Crystal; Case; Method; Remark; ΔBE(Co 2p3/2) vs. the substrate peak [eV]
pristine cobalt (0001) substrate; "surface Co atom (bonded to H and 9 Co; level with the adsorbate-free surface's top heavy atom; one of 2 alike) beside the adsorbed product of the step H2O → OH* + H* (H2O dissociates at a bond to H), coverage 1.19 × 10¹⁴ cm⁻²"; PBEsol ΔSCF on r2SCAN+rVV10 geometries; "the product may have lower forms; about the mean of a spin-split line"; -0.19